Computed values

PBEsol predicts that the (11-20) rhombohedral La4N2O surface in R-3m (9.1 Å slab) has a surface energy γ of 1.02 J/m2. PBEsol predicts that the (1 1 0) tetragonal Hf5RuRh4 surface in P4/mmm (7.0 Å slab) has a surface energy γ of 1.86 J/m2. HSE06 gives the (0 0 1) monoclinic Ba4PoI4 surface in C2/m (10.4 Å slab) (remark: doubtful: it includes the strain energy of another functional's geometry) a surface energy γ of 0.11 J/m2. PBEsol gives the (0001) trigonal MnPt2Ni9 surface in P-3m1 (6.2 Å slab) a surface energy γ of 1.99 J/m2. r2SCAN+SOC gives the (1 0 0) tetragonal LaPt2B2C surface in I4/mmm (9.6 Å slab) (remark: doubtful: it includes the strain energy of another functional's geometry) a surface energy γ of 1.83 J/m2. PET-OMAD-S (machine-learned potential) gives the (11-20) rhombohedral Zr2B surface in R3m (7.9 Å slab) (remark: doubtful: the cells may differ in a second way, such as a distortion that only some of them made, so their differences needn't come from the stated change) a surface energy γ of 2.05 J/m2. r²SCAN predicts that the (001) surface of Nb2Sn in I4/mmm (9.1 Å film) has a surface energy γ of 3.15 J/m2. HSE06 predicts that the (100) surface of Ba2Cu3Se2O2 in I4/mmm (8.0 Å film) (remark: doubtful: it includes the strain energy of another functional's geometry) has a surface energy γ of 0.62 J/m2. HSE06 predicts that the (100) surface of Ti5In2Sb in I4/mmm (6.2 Å film) (remark: doubtful: it includes the strain energy of another functional's geometry) has a surface energy γ of 1.57 J/m2. MACE-MPA-0 (machine-learned potential) gives the (10-10) hexagonal CrRh5 surface in P-62m (8.0 Å slab) a surface energy γ of 2.56 J/m2. r²SCAN predicts that the (1 0 0) tetragonal TaNiGa surface in I4mm (11.4 Å slab) has a surface energy γ of 2.57 J/m2. SevenNet-0 (machine-learned potential) predicts that the (0 0 1) tetragonal Au2Cu surface in I4/mmm (22.9 Å slab) has a surface energy γ of 0.70 J/m2.